Relaxed structures from a DFT study of interstitial H near the interface of SiO2 on the polar faces of GaN

They can include metastable forms and reference structures, such as a clean host or a free molecule. Learned potentials proposed many of the starting structures, and made any amorphous part.

A periodic cell (Ga79H7N75O73Si33, net moment 1 μB), relaxed in HSE06:
267
Lattice="11.4786 0 0 -0.4415 11.4701 0 0.483 -0.349 25.1699" pbc="T T T"
N 2.319 8.871 0.441
N 8.473 7.227 0.514
N 4.612 11.14 0.607
N 9.4 4.204 0.699
N 6.267 4.904 0.745
N 3.245 5.756 0.713
N 0.137 6.499 0.723
N 5.429 8.041 0.69
N 1.032 3.488 0.848
N 10.726 9.586 0.827
N 1.906 0.479 0.857
N 10.332 1.21 0.904
N 7.216 1.947 0.899
N 7.736 10.38 0.852
N 4.133 2.743 0.968
Ga 4.091 9.376 1.219
Ga 8.033 5.453 1.264
Ga 1.902 7.084 1.262
Ga 10.273 7.758 1.254
Ga 7.216 8.573 1.328
Ga 1.045 10.108 1.322
Ga 6.774 0.138 1.392
Ga 3.738 0.906 1.353
Ga 8.996 2.452 1.435
Ga 2.786 4.017 1.431
Ga 11.143 4.757 1.359
Ga 5.019 6.229 1.366
Ga 0.58 1.725 1.498
Ga 5.902 3.208 1.525
Ga 9.473 10.912 1.492
N 1.927 7.07 3.24
N 10.275 7.798 3.241
N 4.118 9.341 3.218
N 3.705 0.91 3.33
N 11.172 4.741 3.313
N 8.086 5.514 3.253
N 5.016 6.281 3.305
N 7.216 8.558 3.28
N 1.046 10.09 3.279
N 6.778 0.142 3.351
N 0.606 1.698 3.414
N 8.978 2.453 3.383
N 5.9 3.211 3.436
N 2.795 4 3.362
N 9.441 10.867 3.412
Ga 3.247 5.795 3.934
Ga 0.149 6.542 3.884
Ga 8.532 7.279 3.931
Ga 5.441 8.074 3.918
Ga 2.375 8.839 3.924
Ga 10.764 9.566 3.941
Ga 1.936 0.4 3.958
Ga 10.314 1.188 4.024
Ga 7.222 1.921 4.013
Ga 4.114 2.7 3.991
Ga 1.028 3.493 3.989
Ga 9.403 4.253 3.954
Ga 6.341 5.018 3.971
Ga 7.664 10.336 3.974
Ga 4.57 11.101 3.961
N 0.167 6.537 5.848
N 1.926 0.403 5.905
N 4.119 2.711 5.935
N 1.035 3.479 5.917
N 9.408 4.243 5.902
N 6.335 5.02 5.917
N 3.273 5.789 5.877
N 8.539 7.287 5.896
N 5.462 8.074 5.892
N 2.385 8.851 5.884
N 10.774 9.583 5.89
N 7.672 10.338 5.931
N 4.58 11.109 5.925
N 10.321 1.173 5.965
N 7.218 1.932 5.951
Ga 3.679 0.916 6.54
Ga 5.896 3.232 6.545
Ga 2.795 4.017 6.525
Ga 11.182 4.75 6.506
Ga 1.943 7.056 6.479
Ga 10.319 7.808 6.5
Ga 6.793 0.145 6.567
Ga 0.624 1.688 6.564
Ga 8.988 2.453 6.556
Ga 8.092 5.504 6.564
Ga 5.025 6.297 6.562
Ga 7.225 8.563 6.565
Ga 4.146 9.33 6.569
Ga 1.044 10.105 6.558
Ga 9.447 10.841 6.567
N 11.176 4.736 8.44
N 1.975 7.06 8.403
N 10.33 7.808 8.441
N 6.807 0.149 8.523
N 3.672 0.928 8.484
N 0.644 1.69 8.511
N 8.987 2.436 8.491
N 5.896 3.244 8.495
N 2.785 4.043 8.453
N 8.082 5.481 8.524
N 5.05 6.31 8.533
N 7.253 8.555 8.545
N 1.041 10.115 8.523
N 9.46 10.826 8.523
N 4.168 9.334 8.556
Ga 4.092 2.75 9.035
Ga 0.211 6.527 8.974
Ga 10.345 1.172 9.107
Ga 7.215 1.96 9.122
Ga 1.038 3.495 9.133
Ga 9.433 4.206 9.124
Ga 3.269 5.8 9.146
Ga 8.595 7.253 9.079
Ga 2.349 8.816 9.101
Ga 4.578 11.171 9.094
Ga 1.932 0.418 9.226
Ga 6.309 5.004 9.221
Ga 5.514 8.059 9.217
Ga 10.779 9.552 9.193
Ga 7.701 10.342 9.194
N 0.294 6.527 10.839
N 4.035 2.794 10.92
N 10.357 1.158 11.002
N 8.708 7.111 11.036
N 2.349 8.826 11.047
N 7.173 2.01 11.079
N 1.005 3.539 11.081
N 9.43 4.169 11.075
N 3.308 5.823 11.063
N 7.713 10.407 11.142
N 4.556 11.209 11.067
N 1.966 0.415 11.247
N 6.256 4.998 11.246
N 10.797 9.476 11.203
H 8.084 7.851 11.313
N 5.466 8.134 11.292
Ga 4.058 9.42 11.403
Ga 11.178 4.853 11.576
Ga 6.784 0.272 11.709
Ga 3.741 1.084 11.691
Ga 9.017 2.373 11.694
Ga 5.748 3.159 11.693
Ga 2.768 4.058 11.733
Ga 8.078 5.38 11.746
Ga 1.952 7.018 11.748
Ga 10.473 7.605 11.664
Ga 9.534 10.871 11.738
Ga 0.573 1.745 11.868
Ga 1.075 10.072 11.883
Ga 4.947 6.303 11.984
Ga 6.783 9.14 12.27
O 10.674 6.058 13.047
O 4.938 2.001 13.171
H 2.834 4.01 13.263
H 1.748 6.918 13.261
O 6.07 10.771 13.28
O 8.754 1.812 13.403
O 8.214 5.348 13.535
O 10.035 11.234 13.452
O 1.406 9.66 13.615
O 4.762 6.421 13.806
O 7.483 8.861 13.925
Si 9.64 5.575 14.225
Si 9.587 0.783 14.332
Si 6.932 10.241 14.617
Si 4.933 2.393 14.774
O 6.034 3.597 14.869
O 10.138 4.206 14.901
Si 2.26 9.446 14.943
O 3.094 8.059 14.989
O 3.351 10.659 14.996
O 8.486 -0.171 15.08
Si 3.877 6.651 15.142
O 3.483 2.878 15.287
O 2.782 5.439 15.312
O 9.63 6.777 15.308
O 10.487 1.621 15.394
O 5.383 1.128 15.67
O 0.948 3.421 15.673
O 5.819 10.098 15.769
Si 10.849 3.125 15.872
Si 2.451 3.968 15.908
O 7.351 5.783 16.024
Si 4.538 11.063 16.014
Si 6.748 4.264 16.165
O 1.375 9.524 16.276
Si 8.494 6.884 16.439
O 4.742 6.726 16.554
O 7.861 3.233 16.697
O 8.123 8.454 16.673
O 10.384 9.865 16.903
O 5.593 4.386 17.295
O 10.308 3.271 17.416
O 2.599 4.055 17.496
Si 0.389 9.585 17.52
Si 8.92 9.587 17.533
O 4.064 10.868 17.533
O 7.962 10.867 17.739
Si 5.233 5.868 17.862
O 9.079 6.419 17.871
Si 8.793 3.131 18.026
O 0.45 8.172 18.328
O 0.83 10.796 18.522
O 6.57 6.348 18.697
O 8.534 1.749 18.808
Si 2.686 4.821 18.898
O 4.026 5.739 18.922
Si 7.925 0.27 19.024
O 9.284 9.134 19.045
Si 4.788 -0.164 19.064
O 8.35 4.295 19.075
O 1.409 5.786 19.135
Si 8.11 5.901 19.064
O 6.335 0.266 19.171
O 3.924 1.175 19.335
Si 0.947 7.271 19.58
O 2.774 3.632 19.969
O 3.952 10.044 20.021
Si 1.118 -0.178 20.066
O 2.242 7.989 20.226
O 1.583 1.348 20.344
Si 3.04 2.092 20.337
Si 9.356 10.064 20.377
O 8.071 11.038 20.369
O 8.581 6.554 20.457
O 10.613 11.069 20.47
O 11.204 7.094 20.65
Si 2.807 9.331 20.932
O 1.581 10.377 21.035
Si 9.74 7.323 21.291
O 9.438 8.906 21.483
O 3.897 2.212 21.701
O 5.354 0.076 22.334
O 3.222 8.911 22.448
Si 4.818 1.504 22.808
O 9.643 6.744 22.823
O 5.726 8.984 23.41
O 4.952 4.526 23.486
O 11.076 4.61 23.543
O 1.127 7.661 23.535
O 9.81 2.247 23.615
O 6.03 2.274 23.564
O 8.379 4.42 23.639
O 2.353 5.064 23.562
O 1.14 1.189 23.742
O 6.98 6.584 23.662
O 7.801 -0.234 23.812
O 4.283 6.945 23.816
Si 2.304 8.704 23.788
O 8.322 8.65 23.846
Ga 5.614 10.727 23.772
O 9.919 10.664 23.832
Ga 0.785 5.907 23.933
Si 8.533 7.066 23.949
O 1.679 10.211 23.878
O 3.716 1.043 23.97
Si 9.81 3.783 24.046
Ga 6.618 4.027 23.962
Ga 10.873 0.903 24.102
Si 3.8 5.41 24.088
Si 5.748 7.586 24.092
Si 2.331 0.286 24.273
Si 8.456 10.184 24.255
H 7.672 1.56 25.045
H 1.525 3.082 24.996
H 11.156 9.357 24.983
H 4.703 2.409 25.125

A periodic cell (Ga79H7N75O73Si33, net moment 1 μB), relaxed in HSE06:
267
Lattice="11.4786 0 0 -0.4415 11.4701 0 0.483 -0.349 25.1699" pbc="T T T"
N 2.296 8.889 0.437
N 8.453 7.25 0.508
N 4.588 11.155 0.602
N 9.374 4.228 0.698
N 6.241 4.924 0.74
N 3.217 5.775 0.717
N 0.112 6.522 0.719
N 5.405 8.054 0.69
N 1.886 0.504 0.846
N 1.004 3.515 0.848
N 10.706 9.609 0.822
N 7.715 10.392 0.838
N 10.307 1.233 0.903
N 7.19 1.969 0.892
N 4.104 2.767 0.96
Ga 4.067 9.391 1.217
Ga 3.716 0.928 1.346
Ga 8.006 5.477 1.261
Ga 1.874 7.103 1.264
Ga 10.25 7.781 1.252
Ga 7.192 8.589 1.324
Ga 1.024 10.133 1.315
Ga 6.754 0.157 1.377
Ga 8.969 2.478 1.431
Ga 2.757 4.039 1.438
Ga 11.115 4.783 1.362
Ga 4.991 6.244 1.37
Ga 0.558 1.749 1.491
Ga 5.873 3.23 1.519
Ga 9.449 10.932 1.484
N 8.052 5.545 3.25
N 1.891 7.093 3.242
N 10.245 7.823 3.237
N 4.084 9.363 3.214
N 6.745 0.169 3.334
N 3.676 0.939 3.322
N 11.139 4.773 3.316
N 4.978 6.303 3.309
N 7.182 8.582 3.272
N 1.018 10.116 3.274
N 0.578 1.729 3.409
N 8.944 2.49 3.38
N 5.863 3.241 3.43
N 2.76 4.028 3.369
N 9.41 10.893 3.405
Ga 1.908 0.427 3.947
Ga 3.207 5.823 3.948
Ga 0.114 6.572 3.898
Ga 8.501 7.31 3.93
Ga 5.407 8.096 3.916
Ga 2.342 8.858 3.926
Ga 10.735 9.588 3.936
Ga 4.538 11.126 3.949
Ga 10.281 1.22 4.005
Ga 7.184 1.949 3.998
Ga 4.08 2.728 3.993
Ga 0.991 3.525 3.993
Ga 9.369 4.292 3.959
Ga 6.31 5.046 3.973
Ga 7.627 10.363 3.957
N 1.896 0.434 5.894
N 10.28 1.217 5.946
N 7.17 1.966 5.932
N 4.079 2.744 5.94
N 0.99 3.518 5.924
N 9.371 4.3 5.909
N 6.3 5.054 5.919
N 3.217 5.821 5.896
N 0.121 6.573 5.866
N 8.502 7.328 5.89
N 5.419 8.097 5.886
N 2.345 8.865 5.887
N 10.741 9.607 5.884
N 7.625 10.372 5.907
N 4.54 11.136 5.912
Ga 3.65 0.943 6.537
Ga 0.589 1.718 6.537
Ga 8.935 2.505 6.518
Ga 5.86 3.268 6.546
Ga 2.751 4.044 6.537
Ga 11.145 4.796 6.535
Ga 1.884 7.083 6.522
Ga 10.27 7.839 6.53
Ga 1.016 10.132 6.542
Ga 9.404 10.874 6.515
Ga 6.751 0.179 6.553
Ga 8.05 5.563 6.584
Ga 4.978 6.321 6.564
Ga 7.182 8.597 6.555
Ga 4.106 9.357 6.56
N 8.918 2.51 8.444
N 6.759 0.194 8.508
N 3.648 0.956 8.487
N 0.605 1.709 8.488
N 5.855 3.284 8.495
N 2.728 4.059 8.473
N 11.146 4.785 8.486
N 8.036 5.565 8.546
N 4.982 6.318 8.53
N 1.889 7.086 8.464
N 10.263 7.856 8.476
N 7.187 8.61 8.515
N 4.12 9.36 8.535
N 1.028 10.149 8.501
N 9.416 10.877 8.453
Ga 10.263 1.229 8.983
Ga 4.06 2.781 9.04
Ga 7.17 1.998 9.121
Ga 0.987 3.499 9.131
Ga 9.373 4.27 9.108
Ga 0.117 6.591 9.094
Ga 2.321 8.849 9.121
Ga 10.748 9.623 9.143
Ga 7.668 10.392 9.141
Ga 4.545 11.18 9.104
Ga 1.912 0.442 9.191
Ga 6.273 5.041 9.233
Ga 3.203 5.821 9.165
Ga 8.516 7.35 9.188
Ga 5.455 8.073 9.19
N 10.23 1.265 10.862
N 4.011 2.818 10.924
N 9.372 4.25 11.049
N 0.101 6.596 11.006
N 7.137 2.007 11.077
N 0.928 3.453 11.122
N 3.208 5.812 11.096
N 8.497 7.353 11.132
N 2.352 8.856 11.072
N 10.805 9.646 11.092
N 7.732 10.426 11.091
N 4.535 11.197 11.087
N 5.457 8.095 11.21
N 1.949 0.464 11.252
N 6.25 5.017 11.267
Ga 4.109 9.39 11.446
Ga 11.131 4.822 11.542
Ga 0.45 1.618 11.63
Ga 9.538 10.981 11.607
Ga 6.795 0.206 11.683
Ga 3.757 1.104 11.703
Ga 8.929 2.466 11.67
Ga 5.735 3.176 11.705
Ga 8.074 5.546 11.722
Ga 2.716 4.033 11.751
Ga 1.864 7.063 11.799
Ga 10.294 7.868 11.809
Ga 7.252 8.668 11.847
Ga 4.905 6.311 11.942
Ga 1.066 10.101 11.876
O 10.97 0.326 13.132
O 4.865 2.084 13.18
H 2.663 3.928 13.279
H 10.354 7.949 13.347
O 6.643 -0.075 13.433
O 9.028 2.032 13.436
O 8.514 5.339 13.463
O 11.165 5.267 13.47
O 7.292 8.973 13.642
O 1.45 9.765 13.619
H 0.475 5.763 13.747
O 4.756 6.297 13.776
Si 9.859 0.9 14.226
Si 9.762 5.344 14.414
Si 7.044 10.397 14.364
O 8.495 11.111 14.685
Si 4.93 2.415 14.789
O 3.078 7.997 14.827
O 6.093 3.566 14.9
Si 2.35 9.445 14.896
O 3.546 10.548 14.93
Si 3.87 6.611 15.085
O 3.471 2.929 15.275
O 9.895 4.037 15.304
O 2.698 5.462 15.276
O 9.825 6.641 15.375
O 10.633 1.536 15.5
O 5.321 1.171 15.725
O 6.102 10.275 15.694
O 0.903 3.476 15.773
Si 2.438 3.992 15.918
O 7.479 5.708 15.999
Si 4.7 11.045 15.957
Si 10.856 3.023 16.097
Si 6.811 4.214 16.205
O 1.516 9.501 16.268
O 4.732 6.706 16.501
Si 8.624 6.808 16.453
O 8.27 8.386 16.622
O 7.849 3.155 16.83
O 10.5 9.824 16.859
O 5.626 4.406 17.291
O 2.671 4.091 17.484
Si 0.497 9.544 17.491
Si 9.027 9.554 17.479
O 4.185 10.752 17.46
O 10.331 3.086 17.642
O 8.094 10.861 17.694
Si 5.258 5.89 17.831
O 9.141 6.343 17.909
Si 8.772 3.062 18.165
O 0.533 8.129 18.302
O 0.925 10.756 18.495
O 6.609 6.373 18.645
O 8.482 1.694 18.944
Si 2.753 4.823 18.901
O 4.069 5.776 18.914
Si 4.826 -0.257 18.999
Si 7.964 0.173 19.017
O 9.374 9.09 18.996
O 6.38 0.117 19.142
Si 8.12 5.885 19.083
O 8.33 4.274 19.16
O 1.454 5.746 19.156
O 3.986 1.107 19.262
Si 0.975 7.231 19.581
O 2.878 3.598 19.92
Si 1.169 -0.194 20.024
O 3.948 9.985 19.982
O 1.647 1.331 20.274
Si 3.118 2.047 20.266
O 2.243 7.952 20.267
Si 9.43 10.018 20.331
O 8.101 10.921 20.35
O 10.652 11.071 20.391
O 8.569 6.569 20.468
O 11.211 7.026 20.62
Si 2.815 9.31 20.934
O 1.597 10.366 21.027
Si 9.765 7.297 21.287
O 9.54 8.89 21.46
O 3.953 2.177 21.638
O 5.344 0.055 22.339
O 3.223 8.919 22.46
Si 4.828 1.495 22.793
O 9.644 6.74 22.825
O 5.727 8.986 23.411
O 6.034 2.274 23.549
O 4.92 4.512 23.501
O 11.063 4.619 23.545
O 1.107 7.681 23.529
O 9.786 2.264 23.616
O 8.358 4.433 23.634
O 2.331 5.083 23.56
O 1.12 1.211 23.735
O 6.973 6.597 23.661
O 7.786 -0.22 23.808
O 4.277 6.944 23.811
Si 2.284 8.724 23.787
O 8.331 8.668 23.811
Ga 5.602 10.725 23.781
O 9.907 10.686 23.826
O 3.696 1.073 23.943
Ga 0.763 5.926 23.932
Si 8.525 7.083 23.94
O 1.667 10.234 23.868
Si 9.79 3.801 24.045
Ga 6.599 4.032 23.958
Ga 10.854 0.925 24.1
Si 3.778 5.418 24.092
Si 5.735 7.589 24.093
Si 8.444 10.197 24.241
Si 2.316 0.311 24.259
H 7.647 1.586 25.038
H 1.498 3.115 24.997
H 11.134 9.378 24.977
H 4.659 2.438 25.116
